{"formula": "magnesium impurity at the CSL Σ9 (114)[1-10] symmetric tilt boundary in fcc iridium", "case": "replacing Ir at the most open boundary site, coverage of one solute atom per 1.25 nm²", "xc": "r²SCAN", "remark": "this method missed its lab check", "energy change on moving the solute from a substitutional site in bulk Ir to the segregation site [eV]": -0.73}
{"formula": "OH-terminated m-ZrO2(001) (7.5 bridging OH nm⁻²)", "case": "N atom (in C9H17N2Zr; bonded to 2 C and Zr, and to Zr of the surface) of the adsorbed product of the step O-H* + ZrCp(NMe2)3 → O-Zr(C5H5)(NMe2)2* + HNMe2, surface coverage 0.93 nm⁻²", "xc": "PBEsol ΔSCF on r2SCAN+rVV10 geometries", "remark": "its lab check passed, but had no case like this; the product may have lower forms", "binding energy Eb of the nitrogen 1s level with respect to the vacuum level of the surface without adsorbates (calibrated to one measured line) [eV]": 402.97}